{"compound": "BiSb3S4F4", "space_group": "Pm", "method": "HSE06+D3(BJ)", "remark": "doubtful: the cell and its end members may not have kept one structure", "energy of mixing from BiSF and SbSF in the Pnma structure [meV/atom]": 3.372}